Simulation summary

Within PET-MAD-S 1.6 (machine-learned potential), Ca2F3Cl (R3m, no. 160) (pressurized to 6 GPa) is found to have an atomic volume of 15.4 Å3/atom.